Computed values

Calculations on a surface Ir atom (bonded to 9 Ir, and to O of the adsorbate; 0.1 Å above the adsorbate-free surface's top heavy atom) beside intact adsorbed HCOOH on bare Ir(111) slab (coverage 0.98 per nm²) with r²SCAN on r²SCAN+rVV10 geometries yield a Bader charge on Ir in the ground state of 0.14 e and a final-state partial charge on Ir from Bader analysis, including the charge of the core hole of -0.02 e.